Calculated properties

compound, space group, case, functional, result
AlAuTi, No. 107, "(110) face, 8.3 Å thick layer", MGGAC, average DOS within approximately ±0.2 eV of the Fermi level 0.815 states/eV per atom
TmCo2B2C, I4/mmm, "(100) surface, 6.9 Å film", PBEsol, surface energy 2.51 J m-2
CoAsO4, No. 74, -, r2SCAN, mean atomic volume 10.4 Å³/atom
AlAg4Mg3, No. 166, "neutral aluminum-on-silver antisite (Al(Ag)) (next to 6 Ag, 1 Al and 7 Mg), simulation box of 32 atoms", LDA, average DOS within approximately ±0.4 eV of the Fermi level 0.247 states/eV per atom
Al2AgNi, No. 123, "neutral nickel-on-aluminum antisite (Ni(Al)), 32-atom cell, chemical potentials of the pure elements", r2SCAN, ΔEf 0.43 eV
In2LiSr3, No. 10, -, PBEsol, B0 25 GPa
ordered SrCaMg0.5Cd0.5P2, No. 8, -, OFR2, harmonic mean of the directional hole effective masses 0.425 m₀
Mo4As3P, Pm, "neutral P vacancy, 32-atom cell, from the pure elements", PBEsol, ΔEf 3.81 eV
TiWB2, Pmc21, -, HSE06, average DOS within approximately ±0.2 eV of the Fermi level 0.138 states/eV per atom
H8CdCuO4Cl4, No. 2, "nitrogen substitutional on oxygen (N(O)) (2-fold site), 1 out of 8", HSE06, theoretical energy of the lowest unoccupied state relative to the highest occupied state 2.234 eV; cell spin magnetic moment 1 Bohr magnetons; maximum site-projected spin moment 0.733 Bohr magnetons
Cu8Au2Ge, -, "slab cut parallel to the (100) plane, film thickness ~13 Å, plane indexed on the ordered lattice", HSE06, work function φ 4.72 eV
Y8SiBi3Te4, No. 166, "neutral tellurium-site vacancy (V(Te)) (site 2 of 2), simulation box of 32 atoms", HSE06, average DOS within approximately ±0.4 eV of the Fermi level 0.337 states/eV per atom